{"formula": "monoclinic hafnium oxide", "sg": "P21/c, no. 14", "case": "Si_Hf–V_Hf center, charge -3, spin 1/2, about C1 symmetry, nucleus: O with 4 Hf at 2.13 to 2.24 Å, 2.75 Å from the atom with the most spin", "xc": "DD-PBE0 on HSE06 geometries", "isotropic ¹⁷O HFCC [MHz]": -3.52, "uniaxial hyperfine constant b of the oxygen-17 nucleus (A∥ = a + 2b) [MHz]": -3.14, "¹⁷O NQCC [MHz]": -0.59, "Voronoi spin population of the atom [electrons]": 0.015}
{"formula": "rhodium aluminide", "sg": "Pm-3m, no. 221", "case": "F bound to the Rh vacancy, F coordinated by 2 Al, vacancy formation energy included, F from HF releasing H2, removed Rh referenced to elemental Rh", "xc": "r2SCAN+rVV10 on rescaled r2SCAN geometries", "remark": "not checked against measurements", "solution energy without ZPE correction [eV]": 2.85, "impurity solution energy after r2SCAN zero-point correction [eV]": 2.77}